DFT results

Calculations on BaAg2O4 (I41/a) with r²SCAN yield a volume of 15.1 Å³ per atom. Calculations on As1 Ba1 O6 Rh1 (No. 149) with r²SCAN yield a volume of 14.3 Å³ per atom.